## trigonal Al3 N2 P1 in #156, +4.5% shear strain between [0001] and [11-20]
PBEsol results
lowest optical phonon at the zone centre (negative if imaginary): 58.58 cm⁻¹

## LaCaSi4 in P-3m1, on the lattice of SrCaSi4
r2SCAN results
mean distance to the nearest neighbour: 2.629 Å
mean distance from the La site to its 6 nearest neighbours: 3.147 Å

## NbIrCo in P63/mmc, at 12 GPa
r2SCAN+SOC results
density of states within about 0.2 eV of the Fermi level: 0.698 states/eV per atom

## SrIrFeGe2 in I-4m2
r2SCAN results
net moment: 0.52 μB/atom